{"compound": "Ba2RuInO6", "space_group": "Fm-3m", "system": "biaxial ε∥ = +0.5%, (111) plane", "method": "GGA-PBEsol", "remark": "not the ground state", "lowest optical phonon at the zone centre (negative if imaginary) [cm⁻¹]": -53.61}
{"compound": "PbHg2MgTe4", "space_group": "I-4", "method": "HSE", "lowest optical phonon at the zone centre (negative if imaginary) [cm⁻¹]": 23.55}
{"compound": "MgSbO2F", "space_group": "P21/m", "method": "rVV10", "lowest optical phonon at the zone centre (negative if imaginary) [cm⁻¹]": 86.87}
{"compound": "HgHf2Ti", "space_group": "P4/mmm", "method": "HSE", "lowest optical phonon at the zone centre (negative if imaginary) [cm⁻¹]": 72.06}
{"compound": "C49 TiSi2", "system": "uniaxial strain ε = +4.5% along [001]", "method": "r²SCAN", "lowest optical phonon at the zone centre (negative if imaginary) [cm⁻¹]": 188.6}
{"compound": "InAl2As3", "space_group": "Imm2", "system": "biaxial ε∥ = -2.4%, (001) plane", "method": "GGA-PBEsol", "lowest optical phonon at the zone centre (negative if imaginary) [cm⁻¹]": 60.48, "mean lattice thermal conductivity at 300 K [W/(m K)]": 18.81, "mean lattice thermal conductivity at 300 K with a single isotope of each element [W/(m K)]": 18.83}
{"compound": "SrAg2PbS4", "space_group": "I222", "system": "constrained to the SrAg2GeS4 lattice", "method": "HSE", "lowest optical phonon at the zone centre (negative if imaginary) [cm⁻¹]": 42.21}
{"compound": "Si2CN4", "space_group": "Aea2", "system": "applied [001]–[100] shear of +2.25%", "method": "r²SCAN+D3(BJ)-ATM", "lowest optical phonon at the zone centre (negative if imaginary) [cm⁻¹]": 96.14, "mean electronic relative permittivity": 3.349, "long-wavelength refractive index (mean over directions)": 1.830}
{"compound": "SrLa2HfO6", "space_group": "R3", "method": "r²SCAN", "lowest optical phonon at the zone centre (negative if imaginary) [cm⁻¹]": 106.0}
{"compound": "Fe2NiPd", "space_group": "Cmmm", "method": "HSE", "lowest optical phonon at the zone centre (negative if imaginary) [cm⁻¹]": 69.70}
{"compound": "InB3SbAs3", "space_group": "Pm", "method": "HSE", "lowest optical phonon at the zone centre (negative if imaginary) [cm⁻¹]": 34.92}
{"compound": "Cu2HgBrCl2I", "space_group": "P1", "system": "biaxial ε∥ = -0.8%, (001) plane", "method": "r²SCAN", "lowest optical phonon at the zone centre (negative if imaginary) [cm⁻¹]": 27.19}
{"compound": "Ca2Co4B4ON", "space_group": "Cmmm", "system": "+2.4% strain along the [100] axis, no transverse cell relaxation", "method": "GGA-PBEsol", "lowest optical phonon at the zone centre (negative if imaginary) [cm⁻¹]": 165.2}
{"compound": "LaNi3Cu2", "space_group": "P6/mmm", "system": "biaxial ε∥ = +1.2%, (0001) plane", "method": "HSE", "lowest optical phonon at the zone centre (negative if imaginary) [cm⁻¹]": 38.79}
{"compound": "Mg2NiN2", "space_group": "C2/m", "system": "biaxial ε∥ = +1.5%, (001) plane", "method": "GGA-PBEsol", "lowest optical phonon at the zone centre (negative if imaginary) [cm⁻¹]": 135.9}
{"compound": "BiAlO2S", "space_group": "P4mm", "method": "GGA-PBEsol", "lowest optical phonon at the zone centre (negative if imaginary) [cm⁻¹]": 135.6, "mean electronic relative permittivity": 6.975, "long-wavelength refractive index (mean over directions)": 2.641, "birefringence (extraordinary less ordinary index)": -0.454}
{"compound": "TiSn2Se6", "space_group": "C2/m", "method": "rVV10", "lowest optical phonon at the zone centre (negative if imaginary) [cm⁻¹]": -92.50}
{"compound": "TaNb2Cr2Mo", "space_group": "Cmmm", "system": "under biaxial strain of +2.4% in the (010) plane, other dimensions fixed", "method": "GGA-PBEsol", "lowest optical phonon at the zone centre (negative if imaginary) [cm⁻¹]": 58.43}
{"compound": "AlBNP", "space_group": "Pmc21", "system": "+1.5% biaxial strain in the (100) plane", "method": "GGA-PBEsol", "lowest optical phonon at the zone centre (negative if imaginary) [cm⁻¹]": 162.3, "mean lattice thermal conductivity at 300 K [W/(m K)]": 57.66, "mean lattice thermal conductivity at 300 K with a single isotope of each element [W/(m K)]": 58.33}
{"compound": "RbZn4P2As", "space_group": "P4/mmm", "method": "PBEsol+SOC", "lowest optical phonon at the zone centre (negative if imaginary) [cm⁻¹]": -64.42}
{"compound": "CaSn2As", "space_group": "P4/mmm", "method": "MACE-MPA-0 (machine-learned potential)", "lowest optical phonon at the zone centre (negative if imaginary) [cm⁻¹]": -64.49}
{"compound": "CsClF2", "space_group": "C2/m", "method": "r²SCAN", "lowest optical phonon at the zone centre (negative if imaginary) [cm⁻¹]": 71.50, "mean electronic relative permittivity": 2.105, "long-wavelength refractive index (mean over directions)": 1.451}
{"compound": "Y2CuZnAs2O2", "space_group": "P-4m2", "system": "biaxial ε∥ = +0.8%, (110) plane", "method": "HSE", "lowest optical phonon at the zone centre (negative if imaginary) [cm⁻¹]": 50.95}
{"compound": "GaB3As3Sb", "space_group": "P3m1", "method": "SevenNet-0+D3(BJ) (machine-learned potential)", "lowest optical phonon at the zone centre (negative if imaginary) [cm⁻¹]": 53.03}
{"compound": "ordered RbCl0.25Br0.75", "space_group": "Pm-3m", "method": "GGA-PBEsol", "lowest optical phonon at the zone centre (negative if imaginary) [cm⁻¹]": 32.17, "mean electronic relative permittivity": 2.536, "long-wavelength refractive index (mean over directions)": 1.592, "birefringence (extraordinary less ordinary index)": 0.000}
{"compound": "Be2GeTiP4", "space_group": "I-4", "method": "MACE-MPA-0 (machine-learned potential)", "lowest optical phonon at the zone centre (negative if imaginary) [cm⁻¹]": 91.99}
{"compound": "RhNi3Zn4", "space_group": "P4/mmm", "method": "GGA-PBEsol", "lowest optical phonon at the zone centre (negative if imaginary) [cm⁻¹]": 71.16}
{"compound": "BaLi2Te2", "space_group": "I4/mmm", "method": "GGA-PBEsol", "lowest optical phonon at the zone centre (negative if imaginary) [cm⁻¹]": 63.09}
{"compound": "Li2AlRhO4", "space_group": "P2/m", "method": "DFT-LDA", "lowest optical phonon at the zone centre (negative if imaginary) [cm⁻¹]": 203.3}
{"compound": "SnPb3C2Ge2", "space_group": "Pmm2", "system": "biaxial ε∥ = +1.6%, (001) plane", "method": "r²SCAN", "lowest optical phonon at the zone centre (negative if imaginary) [cm⁻¹]": 32.18}
{"compound": "Mg3ZnCd", "space_group": "Imm2", "system": "at 1 GPa", "method": "PET-OMat-S (machine-learned potential)", "lowest optical phonon at the zone centre (negative if imaginary) [cm⁻¹]": 24.33}
{"compound": "Cu4Bi", "space_group": "I4/m", "method": "r²SCAN", "lowest optical phonon at the zone centre (negative if imaginary) [cm⁻¹]": 85.07}